We ran r²SCAN on a Si–Te defect pair (Si_Sb–Te_Sb) in zinc-blende gallium(III) antimonide (charge 0, Cs symmetry, local vibrational mode: the highest of 3) and found that its isotope shift of the harmonic wavenumber (³⁰Si in place of ²⁸Si at the defect's Si) is -9.7 cm-1.